Q: What does DFT (r2SCAN) give for Ba24Ge7O36(CO4) (space group I-4m2)?
A: The bulk elastic modulus is 79 GPa.

Task: estimate the DFT (r2SCAN) result for VMo (space group Cmmm).
Answer: bulk elastic modulus 234 GPa